Crystal, System, Functional, Remark, Result
hydrogenated amorphous silicon carbonitride (SiCN:H) with 39% H (modelled as Si36N22C28H54), "reaction Si-N + NH3 → Si-NH2 + H-N of one molecule with one Si-N bond, at one 1.79 Å bond picked for a low product, with the attacked Si bonded to 4 N, and the leaving N to 3 Si at angles of 112° and 127° to the bond, before the molecule comes", r²SCAN+rVV10, the glass is a bond-switching model, Bader charge of the attacked Si 3.08 e; Bader charge of the leaving N -2.32 e
fluorinated silicate glass (SiOF) containing 7 at.% F (Si36F8O68 cell), "reaction Si-O + HF → Si-F + H-O of one molecule with one Si-O bond, at the saddle point for breaking a typical 1.62 Å bond between the Si under attack (4 O neighbors) and the leaving O (2 Si neighbors, bond angle 150°)", r²SCAN+rVV10, the glass is a bond-switching model, Bader charge of the attacked Si 3.28 e; Bader charge of the leaving O -1.55 e; Bader charge of the molecule's F -0.80 e; Bader charge of the transferred H 0.68 e
hydrogenated amorphous silicon nitride (SiN:H) with 20% H (modelled as Si44N62H26), "reaction Si-H + NH3 → Si-NH2 + H2 of one molecule with one Si-H bond, at one 1.48 Å bond picked for a low transition state, with the attacked Si bonded to H at 1.48, N at 1.72, N at 1.73 and N at 1.75 Å, and the leaving H to 1 Si, in the product", r²SCAN+rVV10, the glass is a bond-switching model, Bader charge of the attacked Si 3.11 e; Bader charge of the molecule's N -1.69 e
organosilicate glass (SiCOH) with two methyl groups to three Si (modelled as Si27C18O45H54), "reaction Si-O + HCl → Si-Cl + H-O of one molecule with one Si-O bond, at one 1.62 Å bond picked as typical, with the attacked Si bonded to 4 O, and the leaving O to 2 Si at an angle of 139° to the bond, in the product", r²SCAN+rVV10, the glass is a bond-switching model, Bader charge of the attacked Si 3.20 e; Bader charge of the leaving O -1.46 e; Bader charge of the molecule's Cl -0.76 e; Bader charge of the transferred H 0.64 e
amorphous Zn2SiO4, "reaction Si-O + H2O → Si-OH + H-O of one molecule with one Si-O bond, at one 1.62 Å bond picked for a low transition state, with the attacked Si bonded to 4 O, and the leaving O to 1 Si and 2 Zn at angles of 95° and 142° to the bond, in the product", r²SCAN+rVV10, a learned potential made the glass; other bonds change too; the attacked bond doesn't fully break, Bader charge of the attacked Si 3.22 e; Bader charge of the leaving O -1.42 e; Bader charge of the molecule's O -1.42 e; Bader charge of the transferred H 0.64 e
amorphous organosilicate dielectric (SiCOH) with a CH2 bridge fraction of 0.25 (model composition Si32C16O48H32), "reaction Si-O + HF → Si-F + H-O of one molecule with one Si-O bond, one typical scissile bond of 1.63 Å in the bare host, first coordination shell of the Si to be attacked: 4 O, of the leaving O: 2 Si subtending 128°", r²SCAN+rVV10, the glass is a bond-switching model, Bader charge of the attacked Si 3.26 e; Bader charge of the leaving O -1.64 e
"hydrogenated amorphous silicon carbonitride (a-SiCN:H, 21 at.% H, Si46N32C26H28 cell)", "reaction Si-N + H2O → Si-OH + H-N of one molecule with one Si-N bond, at one 1.84 Å bond picked for a low transition state, with the attacked Si bonded to 1 N and 3 C, and the leaving N to 3 Si at angles of 84° and 132° to the bond, before the molecule comes", r²SCAN+rVV10, the glass is a bond-switching model, Bader charge of the attacked Si 2.76 e; Bader charge of the leaving N -2.22 e
amorphous Si40O40N18C10H14 cell representing SiOCN with 11 at.% H, "reaction Si-C + H2O → Si-OH + H-C of one molecule with one Si-C bond, at the TS, single site selected for low ETS, initial d(Si–C) = 1.98 Å, attacked Si bonded to 3 O + 1 C, leaving C to 2 H + 2 Si at θ = 101°, 102°, 140° from this bond", r²SCAN+rVV10, the glass is a bond-switching model, Bader charge of the attacked Si 3.08 e; Bader charge of the leaving C -1.29 e; Bader charge of the molecule's O -1.44 e; Bader charge of the transferred H 0.64 e
Hf2Si2O5N2 glass, "reaction Si-N + NH3 → Si-NH2 + H-N of one molecule with one Si-N bond, at one 1.72 Å bond picked as typical, with the attacked Si bonded to 2 O and 2 N, and the leaving N to 3 Si at angles of 109° and 128° to the bond, before the molecule comes", r²SCAN+rVV10, a learned potential made the glass, Bader charge of the attacked Si 3.15 e; Bader charge of the leaving N -2.31 e
Si52N56H16 model of Si-rich a-SiN:H with 13% hydrogen content, "reaction Si-H + HF → Si-F + H2 of one molecule with one Si-H bond, at one 1.49 Å bond picked for a low product, with the attacked Si bonded to 1 H and 3 N, and the leaving H to 1 Si, in the product", r²SCAN+rVV10, the glass is a bond-switching model, Bader charge of the attacked Si 3.14 e; Bader charge of the molecule's F -0.87 e
"a-SiC:H (42 at.% H, Si40C44H60)", "reaction Si-C + HF → Si-F + H-C of one molecule with one Si-C bond, at one 1.91 Å bond picked for a low product, with the attacked Si bonded to 1 H and 3 C, and the leaving C to 1 H and 3 Si at angles of 101°, 103° and 131° to the bond, in the product", r²SCAN+rVV10, the glass is a bond-switching model, Bader charge of the attacked Si 2.88 e; Bader charge of the leaving C -1.45 e; Bader charge of the molecule's F -0.87 e; Bader charge of the transferred H 0.03 e
"silicon oxycarbide (amorphous, 9 at% C, 0 at% H, model formula Si42C10O64)", "reaction Si-C + NH3 → Si-NH2 + H-C of one molecule with one Si-C bond, at one 1.97 Å bond picked as typical, with the attacked Si bonded to 3 O and 1 C, and the leaving C to 4 Si at angles of 100°, 110° and 111° to the bond, at the transition state", r²SCAN+rVV10, the glass is a bond-switching model, Bader charge of the attacked Si 3.12 e; Bader charge of the leaving C -2.65 e; Bader charge of the molecule's N -1.43 e; Bader charge of the transferred H 0.46 e